First-principles data

r²SCAN+rVV10 run on (100) surface of β-ZrF4 with one ZrF4 unit added, ligand transfer F* + AlCl(CH3)2 → CH3* + AlFCl(CH3), which hands CH3 to the added Zr atom (originally bonded to 6 F), lateral cell area of 1.54 nm² finished: ZPE correction to the activation energy from the adsorbed state = 0.02 eV, zero-point energy correction to the transition-state energy, relative to the separated reactants = 0.07 eV, zero-point energy contribution to the adsorption energy prior to reaction = 0.06 eV
DFT (r2SCAN) run on interstitial H near the interface of nitrided SiO2 on Si0.75Ge0.25(110) strained to Si, 5.1 Å into the amorphous SiO2 from interface 2, bonded to 1 O at charge +1, bonded to 1 Si at charge -1, Fermi level at the VBM of Si0.75Ge0.25, against H2 molecules (remark: one site in one model; not checked against measurements) finished: formation energy (q = 0) = 2.26 eV
LAK ΔSCF on r²SCAN geometries run on indium gallium oxide (amorphous, 1 In per 1 Ga), O atom (neighbours Ga at 1.90 Å (which has 4 O), Ga at 1.97 Å (3 O), In at 2.13 Å (5 O), In at 2.24 Å (4 O); 3.14 Å from the defect) at an O vacancy holding one H (charge -1; as H on metal; the missing O was bonded to 1 In and 2 Ga; nearest metals Ga at 2.0 Å, Ga at 2.2 Å, In at 2.3 Å, In at 2.8 Å and In at 3.5 Å) (remark: not checked against measurements; a learned potential made the glass; metals trap two of the electrons, and in HSE06 such forms are almost never as stable as charge +1; includes a lasting rearrangement of the glass; without the cell's charged background, about 0.2 eV higher per unit of positive charge) finished: O 1s core-level binding energy shift relative to the O average in the defect-free film = 0.86 eV
r²SCAN with a full core hole run on indium gallium oxide (amorphous, 2 In per 1 Ga), O atom (neighbours Ga at 1.93 Å (which has 5 O), In at 2.12 Å (6 O), In at 2.23 Å (6 O), In at 2.26 Å (6 O)), quenched structure 3, no defects, broadening of 1 eV, energy axis shifted so the ZnO peak matches experiment (remark: not checked against measurements; a learned potential made the glass) finished: O K-edge absorption cross section at the 1st of 3 peaks = 0.90 Mb, O K-edge XAS peak cross-section (peak 2 of 3) = 0.95 Mb, photoabsorption cross-section σ at the 3rd of 3 O K-edge peaks = 1.08 Mb
r²SCAN on HSE06 geometries run on 4H-SiC in P6_3mc, pair made of a F-for-C substitution and a Mg-for-Si substitution, 4H polytype, charge 0, spin 1/2, on the hexagonal site of C and the quasi-cubic site of Si, about C1 symmetry, nucleus: Si with 3 C at 1.85 to 1.86 Å, with the most spin (remark: this charge is never the stable one) finished: Voronoi spin population of the atom = 0.452 electrons
r²SCAN+rVV10 run on non-crystalline AlN, reaction Al-N + CH3OH → Al-OCH3 + H-N of one molecule with one Al-N bond, at one 1.83 Å Al–N bond chosen for a low-energy product, with the attacked Al bonded to 4 N and the leaving N bonded to 3 Al at 116° and 136° to the bond, in the product (remark: a learned potential made the glass; other bonds change too; the molecule falls apart with no barrier) finished: Bader atomic charge Q of the attacked aluminum centre = 2.42 e, partial charge (Bader) on the leaving N = -1.97 e, Bader charge q of the O from the incoming molecule = -1.47 e, transferred-H Bader charge = 0.31 e
TASK run on V_O with 2 added H near the a-HfO2/a-InGa3Zn2O8 interface, at a depth of 0.7 Å in amorphous InGa3Zn2O8 from interface 1 (remark: one site in one model; one charge is only metastable; the glass itself may hold the carrier; the passivant doesn't stay bonded at the defect; the same calculation in HSE06 missed its lab check) finished: (+2/0) charge transition level above the VBM of amorphous InGa3Zn2O8 = 2.92 eV
DFT (r2SCAN) run on amorphous 1:2:1 indium-gallium-zinc oxide, O atom (bonded to 1 In and 2 Ga at 1.84 to 2.39 Å), defect-free quenched configuration #6 (remark: such values missed their lab check; a learned potential made the glass) finished: C_Q(¹⁷O) = 5.38 MHz, η (EFG) = 0.22